First-principles data

WMoS2O2, two-dimensional crystal by PBEsol+U -> energy of mixing from WMoO4 and WMoS4 as such sheets 48.49 meV/atom